DFT results

With r2SCAN, we obtain for tetragonal Y₄ScIr₅ (P4/mmm, No. 123) a width of hyperbolic range of 0.00 eV and a mean interband ε2 from 800 to 2500 nm of 47. With r2SCAN, we obtain for YHfRh2 (P4/mmm) an interband ε2 (3 eV) of 9.8 and an interband ε2 (5 eV) of 12. Calculations on monoclinic SrPd₂Sn₂ (C2/m, No. 12) with r2SCAN yield a mean Bader basin volume (Sr) of 20.1 Å³, a mean Bader basin volume (Pd) of 23.6 Å³ and a mean Bader basin volume (Sn) of 26.1 Å³. With r2SCAN+rVV10, we obtain for the 121Sb Mössbauer effect in trigonal InGe₂SbTe₅ (P3m1, No. 156) an isomer shift against InSb (Sb) of -5.87 mm/s, a quadrupole coupling (Sb) of -0.99 mm/s, a field gradient Vzz (Sb) of 2.25 ×10²¹ V/m² and a field gradient's asymmetry (Sb) of 0.00. Calculations on rhombohedral Y₂SiSe (R3̄m, No. 166) with HSE06 yield a computed band gap of 0.0 eV. With r2SCAN, we obtain for V4W5 (C2/m) a states at the Fermi level of 0.68 per eV per atom. Calculations on monoclinic RbPuBr₆ (C2/m, No. 12) with r2SCAN+rVV10 yield an energy above hull of 80 meV/atom, a cohesive energy of 3.12 eV/atom, a density of 4.76 g/cm³ and a formation energy with spin-orbit coupling of -1.486 eV/atom. With r2SCAN, we obtain for monoclinic ordered FeTe₀.₅Se₁.₅ (Pm, No. 6) a shear modulus of 34.5 GPa, a Young's modulus of 86.1 GPa, a Poisson ratio of 0.25, a density of 6.27 g/cm³, a hydrostatic bulk modulus of 54.2 GPa and a universal anisotropy index of 0.30. With r2SCAN+rVV10, we obtain for triclinic C₇H₇N₂O₈Pr (P1̄, No. 2) a hole mass (at 7° from a) of 32 m_e and a hole mass (at 14° from [011]) of 33 m_e. Calculations on NaCaGdF6 (P3) with r2SCAN yield an energy above hull of 0.0 meV/atom, a cohesive energy of 5.44 eV/atom and a density of 4.97 g/cm³. With r2SCAN+rVV10, we obtain for orthorhombic K₃GdP₂ (Ibam, No. 72) a formation energy of -0.8 eV per atom. With r2SCAN, we obtain for orthorhombic LaGeF (Cmcm, No. 63) (remark: metallic, and in good metals electrons carry most of the heat) a bulk over shear modulus of 1.78, a longitudinal sound speed of 4.90 km/s, a transverse sound speed of 2.78 km/s, a mean sound speed of 3.09 km/s, a Debye temperature of 340 K and a minimum lattice thermal conductivity of 0.79 W/(m K).